First-principles data

r2SCAN+rVV10 gives Sr4Bi2O (space group I4mm, No. 107) a bulk modulus of 39 GPa.
r²SCAN gives the (011) Y2IrO6 surface (space group P212121, No. 19) a surface energy per unit area of 1.2 J/m^2.
r²SCAN predicts that Nb4AlC2 (space group Cmcm, No. 63) has a formation energy per atom of -0.6 eV atom⁻¹.
PBEsol+DMFT at 600 K with J = 0 eV and a fixed double counting predicts that γ-TiAl (j: 0.0, double counting: fixed, bands: pbesol, kelvin: 600) has a share of the density of states projected onto magnetic ions at the poorer gap edge in dynamical mean-field theory (0 if there is no gap or a wide band sets it) of 0.00 %.
r2SCAN+rVV10 predicts that chalcopyrite BeSnAs2 (space group I-42d, No. 122) has a formation energy per atom of -0.3 eV atom⁻¹.
r2SCAN+rVV10 gives Gd3Te4 (space group I4/mmm, No. 139) a net spin moment of 0.0 Bohr magnetons per atom.
r²SCAN predicts that Sc2GaAs (space group Cmcm, No. 63) has a volume per atom of 20 Å^3/atom.
derived from the RPA on formation and cohesion (on r2SCAN's orbitals) gives Li2SnF6 (space group P-31m, No. 162) a formation energy per fluorine atom in the random phase approximation of -4.40 eV.